DFT results

Within r2SCAN, hexagonal tantalum nitride (space group P-62m) (ε phase, (01-10)[0001] shear, other stress components relaxed) (remark: this method missed its lab check; in r2SCAN an instability sets in before the peak) is found to have an ideal shear strength (first peak of the true stress) of 32.0 GPa and a ratio of the ideal strength to the shear modulus of 0.157.
A vacancy–Ga defect pair (V_O–Ga_Hf) in HZO (space group Pc) (polar orthorhombic phase, Hf and Zr in alternate (001) planes, charge +2, spin 1/2, on the O site with 2 Hf and 1 Zr at a mean 2.11 Å, about C1 symmetry, nucleus: Hf with 7 O at 2.01 to 2.41 Å, 2.41 Å from the atom with the most spin) was studied in DD-PBE0 on HSE06 geometries (remark: the isotropic part lacks core polarization), where its isotropic ¹⁷⁷Hf hyperfine coupling a equals -9.00 MHz and its axial ¹⁷⁷Hf hyperfine coupling b (A∥ = a + 2b) equals -0.62 MHz.
Ta(CH3)3Cl2(ads) → Ta(CH3)3Cl(ads) + Cl(ads) on TaSi2(10-12) (Si termination, H precoverage 13.8 nm⁻²) (supercell area of 1.53 nm²) was studied in rev-vdW-DF2 (remark: this method missed its lab check on clean surfaces' barriers; the surface itself rearranges), where its activation barrier from the adsorbed reactant equals 0.98 eV and its energy of the transition state relative to the gas-phase reactant equals 0.40 eV.
a slab model of the monoclinic ZrO2 (111) surface (P21/c, free-standing, 6 cation layers) (La-doped in the top cation layer, 2 La on Zr sites and 1 oxygen vacancy per 49 Å², unpassivated) was studied in r2SCAN+rVV10 (remark: not checked against measurements), where its mean effective coordination number of La equals 5.9, its mean bond length of La equals 2.431 Å, its mean Bader charge of La equals 2.17 e, its shortest distance from La to La equals 3.90 Å, its shortest distance from La to O vacancy equals 2.07 Å and its mean change in the bond vectors far from the dopants equals 0.01 Å.
RhF6* → RhF5* + F* on Al/Rh-terminated RhAl(110) with 4.0 preadsorbed C2H5 per nm² (supercell area of 1.01 nm²) was studied in harmonic transition-state theory on optB88-vdW//rev-vdW-DF2 (remark: the same calculation in rev-vdW-DF2 missed its lab check on clean surfaces' barriers; the layer rearranges into a higher form than its reference, and a lower one may exist; an adsorbed state may be short-lived; it may split as it lands; may be too fast, as any rise to the separated fragments isn't counted), where its log10 of the forward rate constant in s⁻¹ (200 °C) equals 12.5, its log10 of the forward rate constant in s⁻¹ (300 °C) equals 12.6 and its log10 of the forward rate constant in s⁻¹ (400 °C) equals 12.6.
H_i near the Al2O3/GaAs(001) interface with As termination (3.5 Å into the amorphous Al2O3 from interface 2, the lower As-terminated (001) face of GaAs against Al2O3, bonded to 1 O at charge +1, bonded to 1 Al at charge -1) was studied in r2SCAN (remark: one site in one model; one charge is only metastable; its depth differs with its charge; the same calculation in HSE06 missed its lab check), where its transition level above valence band of GaAs (+1/-1) equals -0.07 eV.
the reaction Ru(Me-amd)2(CO)2* + O* → Ru(Me-amd)(CO)2* + CH3NC(CH3)(O)NCH3* on Ru(0001) precovered with 7.5 O per nm² (1.59 nm² cell, Me-amd: N,N'-dimethylacetamidinate) was studied in RPBE//rev-vdW-DF2 (remark: the barrier may be far too high, as the path may not begin at the reactant's lowest pose; the barrier may be too low, as DFT didn't follow the whole path; a lower path may have been missed; only an estimate, as no saddle converged), where its activation barrier from the separately adsorbed reactants equals 3.10 eV.
Within HSE06, a Ge vacancy near the interface of SiO2 on relaxed Si0.25Ge0.75(001) (2.1 Å into the Si0.25Ge0.75 from interface 2, at a site bonded to 2 Ge + 2 Si, Fermi level at the VBM of Si0.25Ge0.75, against Ge) (remark: one site in one model; the carrier is trapped on other atoms nearby; not converged with the cell's size; not checked against measurements) is found to have a formation energy (charge -1) of 2.92 eV and a formation energy (charge -2) of 3.46 eV.